Simulation summary

BaCu₈As₄ [#87], r2SCAN structure by HSE06 + Boltzmann transport with a constant mean free path (remark: not checked against measurements) → Δρ⊥/ρ0 (orbital, averaged over three axes, Bλ = 100 T·nm) 2.6 %, Δρ⊥/ρ0 (orbital, averaged over three axes, Bλ = 1000 T·nm) 55 %, orbital magnetoresistance with field parallel to current (average of three axes, B times mean free path = 100 T nm) 1.4 %, orbital magnetoresistance with field parallel to current (average of three axes, B times mean free path = 1000 T nm) 26 %
monoclinic ZrO₂, point defect Hᵢ, charge +1, C1 symmetry by RPBE at r2SCAN's lattice → H-O bond distance at the defect site 0.983 Å, H...O separation between the hydrogen of the defect and the closest acceptor it points towards 1.964 Å
amorphous SiO₂ with 4.1×10¹⁴ OH/cm², reaction [C4H10O2Si]H* + HfCl4 → [C4H10O2Si]HfCl3* + HCl at a full inhibitor layer of butyltrihydroxysilane (bound by Si(nBu)(OH)3 + H* → SiC4H11O2* + H2O; 2.8 per nm²), less one molecule per cell,, 1.45 nm² cell, gas at 10 Pa by transition-state theory on r2SCAN+rVV10 (remark: not checked against measurements; one patch of a glass that a learned potential made; the slab has a lower form; with estimated vibrations) → log10 of the attempt frequency for reaction from the adsorbed state in s⁻¹ at 250 °C 13.6, log10 of the forward rate constant from the adsorbed state (s⁻¹) at 250 °C 6.2
amorphous Al2O3 with 7.2 OH per nm², reaction O-H* + Hf(MeCp)2Me(OMe) → O-Hf(MeCp)2Me* + MeOH (Hf(MeCp)2Me(OMe) = methoxo(methyl)bis(methylcyclopentadienyl)hafnium), 2.22 nm² cell by HSE06-D3(BJ)//r2SCAN+rVV10 (remark: r2SCAN+rVV10 missed its lab check on barriers; a lower path may exist; includes a rearrangement of the surface; one patch of a glass that a learned potential made; the slab has a lower form) → reaction barrier from the adsorbed state 0.70 eV